First-principles data

pyrochlore bismuth pyrotitanate(211) slab | r²SCAN (remark: perhaps lowered by a distortion) | surface energy γ 0.76 J/m^2
Ba2Sc2O5 (Pbam) | r²SCAN | bulk modulus B 108 GPa
Hf$_{2}$TcOs (Fm$\bar{3}$m) | r²SCAN | bulk modulus B 218 GPa
Y3Ga4 (Immm) | r²SCAN (remark: the magnetic order is undecided) | highest magnetic moment on any atom 0.13 μ_B | saturation magnetization 0.05 T | Fermi-level spin polarization magnitude 28 %